Within r²SCAN, Ca2Ge3Pd4Si in P-4m2, No. 115 is found to have a reflectance at a wavelength of 450 nm of 50 %, a reflectance at a wavelength of 550 nm of 68 %, a reflectance at a wavelength of 633 nm of 72 % and a reflectance at a wavelength of 650 nm of 73 %.
Within r²SCAN, BaGeInIr in P4/nmm, No. 129 is found to have a reflectance at a wavelength of 450 nm of 35 %, a reflectance at a wavelength of 550 nm of 51 %, a reflectance at a wavelength of 633 nm of 52 % and a reflectance at a wavelength of 650 nm of 53 %.
Within r2SCAN+rVV10, Bi2MgZr in P4/mmm, No. 123 is found to have a reflectance at a wavelength of 450 nm of 58 %, a reflectance at a wavelength of 550 nm of 53 %, a reflectance at a wavelength of 633 nm of 57 % and a reflectance at a wavelength of 650 nm of 58 %.
Within r²SCAN, Sc2GeP in R-3m is found to have a reflectance at a wavelength of 450 nm of 43 %, a reflectance at a wavelength of 550 nm of 44 %, a reflectance at a wavelength of 633 nm of 49 % and a reflectance at a wavelength of 650 nm of 46 %.
AlPdSi2Sr in I-4m2, No. 119 was studied in r²SCAN, where its reflectance at a wavelength of 450 nm equals 48 %, its reflectance at a wavelength of 550 nm equals 42 %, its reflectance at a wavelength of 633 nm equals 42 % and its reflectance at a wavelength of 650 nm equals 43 %.
C2PSbZr4 in P-6m2, No. 187 was studied in r²SCAN, where its reflectance at a wavelength of 450 nm equals 40 %, its reflectance at a wavelength of 550 nm equals 48 %, its reflectance at a wavelength of 633 nm equals 56 % and its reflectance at a wavelength of 650 nm equals 56 %.
AuScTe2 in Amm2, No. 38 was studied in r2SCAN+rVV10, where its reflectance at a wavelength of 450 nm equals 45 %, its reflectance at a wavelength of 550 nm equals 45 %, its reflectance at a wavelength of 633 nm equals 44 % and its reflectance at a wavelength of 650 nm equals 44 %.
Within r²SCAN, CN4Ti5 in R-3m, No. 166 is found to have a reflectance at a wavelength of 450 nm of 25 %, a reflectance at a wavelength of 550 nm of 27 %, a reflectance at a wavelength of 633 nm of 59 % and a reflectance at a wavelength of 650 nm of 66 %.
Ag5Ga7Sr in Imm2, No. 44 was studied in r²SCAN, where its reflectance at a wavelength of 450 nm equals 69 %, its reflectance at a wavelength of 550 nm equals 71 %, its reflectance at a wavelength of 633 nm equals 72 % and its reflectance at a wavelength of 650 nm equals 73 %.
GaGe2Mg2Y in Pmc21, No. 26 was studied in r²SCAN, where its reflectance at a wavelength of 450 nm equals 60 %, its reflectance at a wavelength of 550 nm equals 57 %, its reflectance at a wavelength of 633 nm equals 56 % and its reflectance at a wavelength of 650 nm equals 56 %.
Within r²SCAN, CaGe2LaPd in C2/m, No. 12 is found to have a reflectance at a wavelength of 450 nm of 44 %, a reflectance at a wavelength of 550 nm of 47 %, a reflectance at a wavelength of 633 nm of 44 % and a reflectance at a wavelength of 650 nm of 44 %.
Y5Cu4Ag in P4/mmm was studied in r²SCAN, where its reflectance at a wavelength of 450 nm equals 35 %, its reflectance at a wavelength of 550 nm equals 38 %, its reflectance at a wavelength of 633 nm equals 49 % and its reflectance at a wavelength of 650 nm equals 54 %.
Within r²SCAN, PdPt5Cu6 in P2/m is found to have a reflectance at a wavelength of 450 nm of 54 %, a reflectance at a wavelength of 550 nm of 61 %, a reflectance at a wavelength of 633 nm of 67 % and a reflectance at a wavelength of 650 nm of 68 %.
Within r²SCAN, La2Pt4AgSn3 in P-4m2 is found to have a reflectance at a wavelength of 450 nm of 39 %, a reflectance at a wavelength of 550 nm of 48 %, a reflectance at a wavelength of 633 nm of 49 % and a reflectance at a wavelength of 650 nm of 49 %.
AgAu5Si in P4/mmm was studied in r²SCAN, where its reflectance at a wavelength of 450 nm equals 53 %, its reflectance at a wavelength of 550 nm equals 74 %, its reflectance at a wavelength of 633 nm equals 79 % and its reflectance at a wavelength of 650 nm equals 80 %.
Within r²SCAN, Sb2ScZr3 in I4mm, No. 107 is found to have a reflectance at a wavelength of 450 nm of 40 %, a reflectance at a wavelength of 550 nm of 46 %, a reflectance at a wavelength of 633 nm of 53 % and a reflectance at a wavelength of 650 nm of 54 %.